DFT results

r2SCAN predicts that Ge substituting for Al (6-fold site) in Sc3Cu2Al7 in C2/m (1 in 21) has an electronic density of states near the Fermi level (within about 0.4 eV) of 0.365 states/eV per atom.
r2SCAN gives a neutral N<sub>i</sub> center in PdYAs in P4/nmm, #129 (simulation box of 24 atoms) a largest atomic shift in the host crystal of 0.255 Å.
r2SCAN gives a neutral Pt<sub>Zr</sub> center in PtZr<sub>4</sub>Si in P4/mcc, #124 (simulation box of 24 atoms) an average nearest-neighbor outward relaxation at the defect site of -0.018 Å and a largest atomic shift in the host crystal of 0.218 Å.
HSE06 gives the (100) surface of NbW8 in I4/mmm (14.3 Å film) (remark: doubtful: it includes the strain energy of another functional's geometry) a surface formation energy of 4.59 J/m^2.
PET-OMat-S (machine-learned potential) gives Ca3Au2AgIn3 in P-62m a volume per atom of 24.5 Å3/atom.
r2SCAN predicts that a neutral Sr<sub>i</sub> center in Pt<sub>2</sub>Zr<sub>2</sub>Sr in I4/mmm, #139 (25-atom supercell, elemental reference states) has an E<sub>f</sub> of 3.68 eV.
PBEsol gives Al<sub>2</sub>Ti<sub>5</sub>C<sub>3</sub> MAX phase an electronic density of states near the Fermi level (within about 0.4 eV) of 0.355 states/eV per atom.
r2SCAN predicts that HfNiAuAl in P-3m1 has a volume per atom of 16.2 Å3/atom.
HSE06 predicts that the (11-20) surface of ZrTiC2 in R-3m (6.4 Å film) has a calculated band gap E<sub>g</sub> of 0.00 eV.
r2SCAN+D3(BJ)-ATM predicts that Ge substituting for V in scheelite-type YVO4 in I41/a (1 in 4) has a net spin magnetic moment per cell of 1 μ_B and a largest atomic spin magnetic moment of 0.147 μ_B.
HSE12 predicts that a (11-20)-oriented surface of GaMo<sub>2</sub>C in R3m, #160 (4.5 Å slab) has an electronic density of states near the Fermi level (within about 0.2 eV) of 0.263 states/eV per atom.
r2SCAN+D3(BJ) gives the (001) surface of CeO in Fm-3m (14.8 Å film) (remark: doubtful: it includes the strain energy of another functional's geometry) a surface formation energy of 1.47 J/m^2.
PBEsol gives Cu<sub>2</sub>AuAg<sub>7</sub>Mn in Cm, #8 an electronic density of states near the Fermi level (within about 0.4 eV) of 0.313 states/eV per atom, a spin polarisation in the vicinity of the Fermi level of -12.56 %, a largest atomic spin magnetic moment of 4.036 μ_B and an excess enthalpy over a mechanical mixture of C2/m MnAu<sub>8</sub>Cu<sub>2</sub> and C2/m MnAg<sub>8</sub>Cu<sub>2</sub> of -13.31 meV atom⁻¹.
PBEsol predicts that a Ge<sub>Mo</sub> center (site 2 of 2) in Mo<sub>2</sub>Zn<sub>3</sub>O<sub>9</sub> in P2<sub>1</sub>/m, #11 (substitution level 1/4) has a substitutional energy of 5.62 eV.
r2SCAN+D3(BJ) gives Zr2WTi2C5 in R3m an electronic density of states near the Fermi level (within about 0.4 eV) of 0.234 states/eV per atom.
HSE06 gives a neutral W<sub>Ta</sub> center in MoW<sub>2</sub>Ta in Immm, #71 (simulation box of 36 atoms) an electronic density of states near the Fermi level (within about 0.4 eV) of 0.331 states/eV per atom.
r2SCAN+D4 gives a neutral V<sub>Cd</sub> center (next to 3 S and 1 Te) in Cd<sub>3</sub>Mg<sub>3</sub>S<sub>4</sub>Te<sub>2</sub> in P3m1, #156 (48-atom supercell, elemental reference states) (remark: doubtful: it includes the strain energy of another functional's geometry) an E<sub>f</sub> of 3.13 eV.
PBEsol gives a (11-20)-oriented surface of GaSrSi in P-6m2, #187 (22.9 Å slab) a surface formation energy of 0.89 J/m^2.
LDA predicts that Al<sub>4</sub>NiPt<sub>3</sub>Sr<sub>2</sub> in P-4m2, #115 has an electronic density of states near the Fermi level (within about 0.4 eV) of 0.531 states/eV per atom.
r2SCAN predicts that a (110)-oriented surface of AgCoY<sub>2</sub> in P4/mmm, #123 (4.7 Å slab) has a calculated band gap E<sub>g</sub> of 0.00 eV.
r2SCAN predicts that a neutral V<sub>Ti</sub> center (site 2 of 2) in Ti<sub>3</sub>WO<sub>8</sub> in C2/m, #12 (simulation box of 36 atoms) has an electronic density of states near the Fermi level (within about 0.4 eV) of 0.298 states/eV per atom, a spin polarisation in the vicinity of the Fermi level of 30.69 %, a net spin magnetic moment per cell of 1.911 μ_B and a largest atomic spin magnetic moment of 0.249 μ_B.
MACE-MPA-0 (machine-learned potential) predicts that a Sc<sub>La</sub> center in Pd<sub>2</sub>LaMg<sub>2</sub> in I4/mmm, #139 (substitution level 1/5) has a substitutional energy of 0.94 eV.
HSE06 gives a neutral S<sub>Se</sub> center in Sn<sub>3</sub>HfS<sub>6</sub>Se<sub>2</sub> in C2/m, #12 (24-atom supercell, elemental reference states) (remark: doubtful: it includes the strain energy of another functional's geometry) an E<sub>f</sub> of -0.12 eV.
PBEsol gives a (10-10)-oriented surface of InTi<sub>5</sub> in P-62m, #189 (4.4 Å slab) a surface formation energy of 2.23 J/m^2.